First-principles data

formula	space group	system	method	remark	result
β-Si3N4	-	silicon-site bismuth (BiSi), charge -2, spin 1/2, about Cs symmetry, nucleus: Bi with 4 N at 2.17 to 2.55 Å, part of the defect and with the most spin	HSE06	-	net spin on the atom (in its Voronoi cell) 0.493 electrons; net s spin on the atom (in its PAW sphere) -0.001 electrons; net p spin on the atom (in its PAW sphere) 0.322 electrons; net d spin on the atom (in its PAW sphere) 0.013 electrons
Si2N2O	Cmc21	Mn on Si's site, charge -1, spin 2, about C1 symmetry, nucleus: Si with 1 O at 1.62 Å and 3 N at 1.68 to 1.74 Å, 3.01 Å from the atom with the most spin	HSE06	-	net spin on the atom (in its Voronoi cell) 0.011 electrons; net s spin on the atom (in its PAW sphere) 0.003 electrons; net p spin on the atom (in its PAW sphere) 0.006 electrons; net d spin on the atom (in its PAW sphere) 0.002 electrons
rutile SnO2	-	tin-site mercury (HgSn), charge 0, spin 1, about D2h symmetry, nucleus: Hg with 6 O at 2.13 to 2.17 Å, part of the defect and with the most spin	HSE06	-	net spin on the atom (in its Voronoi cell) 0.440 electrons; net s spin on the atom (in its PAW sphere) -0.045 electrons; net p spin on the atom (in its PAW sphere) -0.040 electrons; net d spin on the atom (in its PAW sphere) 0.493 electrons
alpha-GaN	-	gold at an interstitial site (Au_i), charge +2, spin 1/2, about Cs symmetry, nucleus: Ga with 4 N at 1.95 to 1.98 Å, 2.75 Å from the atom with the most spin	HSE06	-	net spin on the atom (in its Voronoi cell) 0.000 electrons; net s spin on the atom (in its PAW sphere) -0.001 electrons; net p spin on the atom (in its PAW sphere) -0.003 electrons; net d spin on the atom (in its PAW sphere) 0.002 electrons
A-type La2O3	-	hafnium-yttrium pair (HfLa–YLa), charge 0, spin 1/2, about C1 symmetry, nucleus: La with 7 O at 2.37 to 3.14 Å, with the most spin	PBEsol on HSE06 geometries	-	net spin on the atom (in its Voronoi cell) 0.127 electrons
baddeleyite-type HfO2	-	tin-nitrogen pair (Sn_Hf–N_i), charge 0, spin 1/2, about C1 symmetry, nucleus: Hf with 7 O at 2.10 to 2.26 Å and 1 N at 2.25 Å, 2.25 Å from the atom with the most spin	HSE06	-	net spin on the atom (in its Voronoi cell) 0.004 electrons; net d spin on the atom (in its PAW sphere) 0.002 electrons
cubic InP	F-43m	nitrogen-hydrogen pair (N_P–H_i), charge 0, spin 1/2, about C3v symmetry, nucleus: P with 4 In at 2.56 to 2.57 Å, 8.77 Å from the atom with the most spin, mean of 6 alike	HSE06	-	net spin on the atom (in its Voronoi cell) 0.002 electrons
4H-SiC	-	magnesium-silicon pair (MgSi–SiC), 4H polytype, charge +1, spin 1/2, on the hexagonal site of Si and the quasi-cubic site of C, about Cs symmetry, nucleus: Si with 4 C at 1.88 to 1.89 Å, 5.0 Å from the atom with the most spin, mean of 2 alike	HSE06	this charge is never the stable one	net spin on the atom (in its Voronoi cell) 0.013 electrons; net s spin on the atom (in its PAW sphere) 0.002 electrons; net p spin on the atom (in its PAW sphere) 0.006 electrons; net d spin on the atom (in its PAW sphere) 0.003 electrons
β-Ga2O3	C2/m	Li on Ga's site next to interstitial Li, charge 0, spin 1/2, on the Ga site with 4 O at a mean 1.84 Å, about C1 symmetry, nucleus: Ga with 4 O at 1.82 to 1.87 Å, 3.26 Å from the atom with the most spin	r2SCAN on HSE06 geometries	a lower, rearranged state exists	net spin on the atom (in its Voronoi cell) -0.002 electrons
diamond cubic Si	-	sulfur-antimony pair (SSi–SbSi), charge 0, spin 1/2, about C3v symmetry, nucleus: Si with 4 Si at 2.36 to 2.37 Å, 5.87 Å from the atom with the most spin, mean of 6 alike	HSE06	the cell is far too small for this state	net spin on the atom (in its Voronoi cell) 0.008 electrons; net s spin on the atom (in its PAW sphere) 0.002 electrons; net p spin on the atom (in its PAW sphere) 0.001 electrons
monoclinic ZrO2	P21/c	zirconium-site iridium (IrZr), charge +1, spin 1, about C1 symmetry, nucleus: Zr with 7 O at 2.04 to 2.27 Å, 3.21 Å from the atom with the most spin	HSE06	the ground state is unsure	net spin on the atom (in its Voronoi cell) 0.002 electrons; net s spin on the atom (in its PAW sphere) 0.003 electrons; net p spin on the atom (in its PAW sphere) 0.001 electrons; net d spin on the atom (in its PAW sphere) -0.001 electrons
ordered Hf0.5Zr0.5O2	Pc	strontium-tantalum pair (SrHf–TaHf), polar orthorhombic phase, Hf and Zr in alternate (001) planes, charge -2, spin 1/2, about C1 symmetry, nucleus: Zr with 7 O at 2.07 to 2.23 Å, 3.44 Å from the atom with the most spin	PBEsol on HSE06 geometries	-	net spin on the atom (in its Voronoi cell) 0.031 electrons
α-quartz SiO2	P3221	carbon-hafnium pair (CSi–HfSi), charge +1, spin 1/2, about C1 symmetry, nucleus: Hf with 4 O at 1.89 to 2.04 Å, part of the defect, 2.94 Å from the atom with the most spin	PBEsol on HSE06 geometries	-	net spin on the atom (in its Voronoi cell) -0.002 electrons
zinc-blende GaAs	F-43m	arsenic-hydrogen pair (As_Ga–H_i), charge 0, spin 1/2, about C3v symmetry, nucleus: Ga with 4 As at 2.44 to 2.46 Å and 1 H at 2.62 Å, 2.46 Å from the atom with the most spin, mean of 3 alike	DD-PBE0 on HSE06 geometries	this charge is never the stable one	net spin on the atom (in its Voronoi cell) 0.004 electrons
rutile (TiO2)	-	titanium-site osmium (OsTi), charge +2, spin 1, about C2h symmetry, nucleus: Ti with 6 O at 1.84 to 2.09 Å, 3.05 Å from the atom with the most spin, mean of 2 alike	PBEsol on HSE06 geometries	-	net spin on the atom (in its Voronoi cell) 0.016 electrons
C	Fd-3m	Fe on C's site, charge +1, spin 1/2, about D2d symmetry, nucleus: Fe with 4 C at 1.75 Å, part of the defect and with the most spin	HSE06	-	net spin on the atom (in its Voronoi cell) 1.228 electrons; net s spin on the atom (in its PAW sphere) 0.011 electrons; net p spin on the atom (in its PAW sphere) -0.027 electrons; net d spin on the atom (in its PAW sphere) 1.208 electrons
c-BN	-	silicon-hydrogen pair (Si_B–H_i), charge +1, spin 1/2, about C3v symmetry, nucleus: Si with 1 H at 1.63 Å and 4 N at 1.70 Å, part of the defect, 1.63 Å from the atom with the most spin	DD-PBE0 on HSE06 geometries	this charge is never the stable one	net spin on the atom (in its Voronoi cell) 0.033 electrons
cubic Y2O3	-	aluminum-hafnium pair (AlY–HfY), charge 0, spin 1/2, on the Y site with 6 O at a mean 2.28 Å and the Y site with 6 O at a mean 2.28 Å, about C1 symmetry, nucleus: Y with 6 O at 2.24 to 2.52 Å, with the most spin	PBEsol on HSE06 geometries	-	net spin on the atom (in its Voronoi cell) 0.193 electrons
ZrSiO4	I41/amd	nitrogen-vacancy pair (NO–VO), charge +2, spin 1/2, about Cs symmetry, nucleus: O with 1 Si at 1.63 Å and 2 Zr at 2.15 to 2.21 Å, 2.97 Å from the atom with the most spin, mean of 2 alike	r2SCAN on HSE06 geometries	-	net spin on the atom (in its Voronoi cell) 0.006 electrons
HfSiO4	I41/amd	hafnium-site vanadium, charge -2, spin 3/2, about C2v symmetry, nucleus: Si with 4 O at 1.61 to 1.63 Å, 2.73 Å from the atom with the most spin	DD-PBE0 on HSE06 geometries	-	net spin on the atom (in its Voronoi cell) 0.001 electrons
3C-GaP	-	tellurium-vacancy pair (TeP–VP), charge +1, spin 1/2, about C1 symmetry, nucleus: P with 4 Ga at 2.35 to 2.43 Å, 5.78 Å from the atom with the most spin	PBEsol on HSE06 geometries	this charge is never the stable one	net spin on the atom (in its Voronoi cell) 0.028 electrons
MgO	Fm-3m	F on O's site next to N on O's site, charge +1, spin 1/2, about C2 symmetry, nucleus: Mg with 4 O at 2.02 to 2.10 Å, 1 N at 2.10 Å and 1 F at 2.25 Å, 2.1 Å from the atom with the most spin, mean of 2 alike	PBEsol on HSE06 geometries	-	net spin on the atom (in its Voronoi cell) -0.001 electrons
α-Al2O3	R-3c	aluminum-site technetium (TcAl), charge -1, spin 1/2, about C3 symmetry, nucleus: Tc with 6 O at 2.07 to 2.10 Å, part of the defect and with the most spin	HSE06	-	net spin on the atom (in its Voronoi cell) 0.823 electrons; net s spin on the atom (in its PAW sphere) 0.003 electrons; net p spin on the atom (in its PAW sphere) 0.003 electrons; net d spin on the atom (in its PAW sphere) 0.749 electrons; net f spin on the atom (in its PAW sphere) 0.001 electrons
wurtzite AlN	P63mc	Hf on Al's site next to Si on Al's site, charge -1, spin 1/2, about Cs symmetry, nucleus: Si with 3 N at 1.85 to 1.87 Å and 1 Hf at 2.58 Å, part of the defect, 2.58 Å from the atom with the most spin	DD-PBE0 on HSE06 geometries	-	net spin on the atom (in its Voronoi cell) 0.161 electrons